Calculated properties

According to PET-MAD-S 1.6 (machine-learned potential), trigonal Sn₄SiGe₃ in P3m1 (-1.5% (0001) biaxial strain) has a strain energy of 4.209 meV/atom and a direction-averaged in-plane stress σ_ip (positive for tension) of -1.584 GPa. At the DFT-PBE level, rhombohedral SiGe in R3̄m shows a lowest optical phonon frequency at Γ (imaginary shown as negative) of 78.07 cm⁻¹.